We ran r2SCAN+rVV10 on the band of the O-H stretch of OH bonded to Hf (one mode per cell) at the reacting site after the step Hf-O-H* + Zr(NMe2)4 → Hf-O-Zr(NMe2)3* + HNMe2 (earlier: HfCl4 binds at O-H and loses Cl as HCl, then H2O replaces the grafted group's Cl with OH, releasing HCl (three times)) on hydroxylated α-cristobalite SiO2(101) (single silanols, 4.9 OH/nm²) (cell area 1.6 nm²) (remark: such values missed their lab check in r2SCAN+rVV10; the product may have lower forms) and found that its harmonic wavenumber is 3864 cm-1, its anharmonic wavenumber (Morse estimate) is 3678 cm-1 and its harmonic wavenumber with D in place of H is 2815 cm-1.